At the ωB97M-V/SMD//B3LYP-D4 with no outer waters level, the aqueous conversion of [ZrF(OH)2(H2O)4]⁺ (pentagonal bipyramidal, singlet) to [ZrF(OH)2(H2O)3]⁺ (octahedral, singlet) (stoichiometry completed with H₂O(l)) (remark: not checked against measurements) shows a standard Gibbs energy change at 25 °C of -11.9 kJ/mol.
According to LC-ωPBE-D3(BJ)/SMD//B3LYP-D4 with no outer waters, the aqueous conversion of [FeF2(H2O)4]⁺ (octahedral, sextet) to [FeF2(H2O)3]⁺ (trigonal bipyramidal, sextet) (stoichiometry completed with H₂O(l)) (remark: not checked against measurements) has a standard Gibbs energy change at 25 °C of 21.4 kJ/mol.
According to r2SCAN-D4/SMD//B3LYP-D4 with no outer waters, the aqueous conversion of [PbF2(H2O)] (distorted trigonal pyramidal, singlet) to [PbF2(H2O)2] (seesaw, singlet) (stoichiometry completed with H₂O(l)) (remark: not checked against measurements) has a standard Gibbs energy change at 25 °C of 6.0 kJ/mol.
According to ωB97M-V/SMD//B3LYP-D4 with 12 explicit outer waters and a learned potential's vibrations, the aqueous conversion of [NbO(O2)(OH)(H2O)3] (pentagonal bipyramidal, singlet, ligand bound by 2 O) to [Nb(O2)(OH)3(H2O)2] (pentagonal bipyramidal, singlet, ligand bound by 2 O) (balanced by liquid water; ligand, in any protonation state: peroxide) (remark: not checked against measurements; unsure by about 10 kJ/mol) has a standard Gibbs energy change at 25 °C of 8.0 kJ/mol.
At the LC-ωPBE-D3(BJ)/SMD//B3LYP-D4 with no outer waters level, the aqueous conversion of [Co(C4H4O6)(H2O)3] (octahedral, quartet, ligand bound by 1 alcohol OH and 2 carboxyl O, protonated at alcohol O and coordinated alcohol O) to [Co(C4H4O6)(H2O)4] (octahedral, quartet, ligand bound by 2 carboxyl O, protonated at alcohol O ×2) (balanced by liquid water; ligand, in any protonation state: L-tartrate) (remark: not checked against measurements) shows a standard Gibbs energy change at 25 °C of 15.5 kJ/mol.
At the r2SCAN-D4/SMD//B3LYP-D4 with no outer waters level, the aqueous conversion of [MoO2(C2H4NO2)(OH)(H2O)] (distorted octahedral, singlet, ligand bound by 1 O on N and 1 carbonyl O, protonated at amide N) to [MoO2(C2H4NO2)(OH)] (square pyramidal, singlet, ligand bound by 1 O on N and 1 carbonyl O, protonated at amide N) (balanced by liquid water; ligand, in any protonation state: acetohydroxamate) (remark: not checked against measurements) shows a standard Gibbs energy change at 25 °C of 2.8 kJ/mol.
At the ωB97M-V/SMD//B3LYP-D4 with no outer waters level, the aqueous conversion of [In(C3H2O4)2(H2O)2]⁻ (octahedral, singlet, ligand bound by 4 carboxyl O) to [In(C3H2O4)(C3H3O4)(OH)(H2O)2]⁻ (octahedral, singlet, ligand bound by 3 carboxyl O, protonated at carboxyl O) (balanced by liquid water; ligand, in any protonation state: malonate) (remark: not checked against measurements; a structure keeps a stray imaginary mode) shows a standard Gibbs energy change at 25 °C of 30.0 kJ/mol.
According to LC-ωPBE-D3(BJ)/SMD//B3LYP-D4 with no outer waters, the aqueous conversion of [Ca(HPO4)(H2O)7] (dodecahedral, singlet, ligand bound by 1 phosphoryl O, protonated at phosphoryl O) to [Ca(HPO4)(H2O)5] (octahedral, singlet, ligand bound by 1 phosphoryl O, protonated at phosphoryl O) (balanced by liquid water; ligand, in any protonation state: phosphate) (remark: not checked against measurements) has a standard Gibbs energy change at 25 °C of -13.5 kJ/mol.
At the ωB97M-V/SMD//B3LYP-D4 with 12 explicit outer waters and a learned potential's vibrations level, the aqueous conversion of [Zn(NH3)5]²⁺ (trigonal bipyramidal, singlet) to [Zn(NH3)5(H2O)]²⁺ (octahedral, singlet) (stoichiometry completed with H₂O(l)) (remark: not checked against measurements; unsure by about 10 kJ/mol) shows a standard Gibbs energy change at 25 °C of 8.0 kJ/mol.
According to r2SCAN-D4/SMD//B3LYP-D4 with no outer waters, the aqueous conversion of [Ag(SO4)(H2O)3]⁻ (distorted tetrahedral, singlet, ligand bound by 1 sulfuryl O) to [Ag(SO4)(H2O)]⁻ (linear, singlet, ligand bound by 1 sulfuryl O) (balanced by liquid water; ligand, in any protonation state: sulfate) (remark: not checked against measurements; a structure keeps a stray imaginary mode) has a standard Gibbs energy change at 25 °C of 2.8 kJ/mol.
According to PBE0-D3(BJ)/SMD//B3LYP-D4 with no outer waters, the aqueous conversion of [Hf(SO3)(OH)2(H2O)3] (pentagonal bipyramidal, singlet, ligand bound by 2 O) to [Hf(HSO3)(OH)3(H2O)2] (octahedral, singlet, ligand bound by 1 O, protonated at O) (balanced by liquid water; ligand, in any protonation state: sulfite) (remark: not checked against measurements) has a standard Gibbs energy change at 25 °C of -8.9 kJ/mol.
At the LC-ωPBE-D3(BJ)/SMD//B3LYP-D4 with no outer waters level, the aqueous conversion of [Ba(H2PO4)(H2O)8]⁺ (tricapped trigonal prismatic, singlet, ligand bound by 1 phosphoryl O, protonated at phosphoryl O ×2) to [Ba(H2PO4)(H2O)8]⁺ (tricapped trigonal prismatic, singlet, ligand bound by 1 phosphoryl OH, protonated at coordinated phosphoryl O and phosphoryl O) (ligand, in any protonation state: phosphate) (remark: not checked against measurements) shows a standard Gibbs energy change at 25 °C of -3.9 kJ/mol.
According to ωB97M-V/SMD//B3LYP-D4 with no outer waters, the aqueous conversion of [HfCl2(H2O)5]²⁺ (distorted pentagonal bipyramidal, singlet) to [HfCl2(H2O)6]²⁺ (dodecahedral, singlet) (stoichiometry completed with H₂O(l)) (remark: not checked against measurements) has a standard Gibbs energy change at 25 °C of -2.9 kJ/mol.
According to ωB97M-V/SMD//B3LYP-D4 with 12 explicit outer waters and a learned potential's vibrations, the aqueous conversion of [Cu(HPO4)(H2O)4] (square pyramidal, doublet, ligand bound by 1 phosphoryl O, protonated at phosphoryl O) to [Cu(HPO4)(H2O)4] (octahedral, doublet, ligand bound by 2 phosphoryl O, protonated at phosphoryl O) (ligand, in any protonation state: phosphate) (remark: not checked against measurements; unsure by about 10 kJ/mol) has a standard Gibbs energy change at 25 °C of 4.0 kJ/mol.
At the PBE0-D3(BJ)/SMD//B3LYP-D4 with no outer waters level, the aqueous conversion of [Ru(C3H3O4)(H2O)4]²⁺ (octahedral, doublet, ligand bound by 2 carboxyl O, protonated at carboxyl O) to [Ru(C3H3O4)(H2O)5]²⁺ (octahedral, doublet, ligand bound by 1 carboxyl O, protonated at carboxyl O) (balanced by liquid water; ligand, in any protonation state: malonate) (remark: not checked against measurements) shows a standard Gibbs energy change at 25 °C of 1.4 kJ/mol.
At the LC-ωPBE-D3(BJ)/SMD//B3LYP-D4 with no outer waters level, the aqueous conversion of [Hf(O2)(OH)3(H2O)2]⁻ (distorted pentagonal bipyramidal, singlet, ligand bound by 2 O) to [Hf(O2)(OH)3(H2O)]⁻ (trigonal prismatic, singlet, ligand bound by 2 O) (balanced by liquid water; ligand, in any protonation state: peroxide) (remark: not checked against measurements) shows a standard Gibbs energy change at 25 °C of 1.9 kJ/mol.